Formula & Space group & Functional & Result \\
\hline
orthorhombic Na2CaMoF8 & Pmmm & r2SCAN+U & electron effective mass 2.00 m_e \\
monoclinic C6H6BrN5 & P2_1 & r2SCAN+rVV10 & electrons per atom (filled shells, Br 4p) 5.7; band centre from the valence band top (filled shells, Br 4p) -0.41 eV \\
tetragonal BaIrPdIn2 & P4/nmm & DFT-r2SCAN & states at Fermi level with spin-orbit coupling 0.59 per eV per atom \\
monoclinic Cu(BF4)F & C2/c & r2SCAN+U & magnetic moment 0.00 μB/atom \\
cubic NaAg3TiS4 & P-43m & DFT-r2SCAN & volume 24.3 Å³/atom \\
monoclinic Ca3Pd7P4 & C2/m & DFT-r2SCAN & mean Bader basin volume (Ca) 12.3 Å³; mean Bader basin volume (Pd) 18.2 Å³; mean Bader basin volume (P) 17.7 Å³ \\
rhombohedral K2NaGa3F12 & R-3m & r2SCAN shifted to the HSE06 gap & refractive index at 589 nm (across c) 1.39; refractive index at 589 nm (along c) 1.40 \\
Ti2VTe4 & Cm & DFT-r2SCAN & elastic constant (C11) 95.3 GPa; elastic constant (C12) 29.1 GPa; elastic constant (C13) 21.6 GPa; elastic constant (C22) 82.4 GPa; elastic constant (C23) 36.5 GPa; elastic constant (C33) 104 GPa \\